## N_O near the a-HfO₂/a-In₂O₃ interface, 5.5 Å into the amorphous In2O3 from interface 1
DFT-r2SCAN results
remark: one site in one model; one charge is only metastable; the glass itself may hold the carrier; includes a wider rearrangement of the stack; a lower state of another sort isn't counted; an unsure charge correction; the same calculation in HSE06 missed its lab check
transition level above valence band of amorphous In2O3 (+5/+4): 1.73 eV